Simulation summary

Pt2Si(100) [I4/mmm] on CaTe(100) [Fm-3m] by r2SCAN+rVV10 → minimum interfacial distance 2.78 angstrom, interface dipole potential step ΔV 1.87 eV
I4/mcm Cr5B3(001) on P42/nmc HfO2(001) by r2SCAN+rVV10 → minimum interfacial distance 1.86 angstrom, interface dipole potential step ΔV -0.33 eV
I4/mmm VNi3(112) on Pnna SnWO4(110) by r2SCAN+rVV10 → minimum interfacial distance 1.83 angstrom, interface dipole potential step ΔV -0.57 eV
Ta2N(10-10) [P-31m] on HfO2(010) [Pbca] by r2SCAN+rVV10 → minimum interfacial distance 2.09 angstrom, interface dipole potential step ΔV -0.30 eV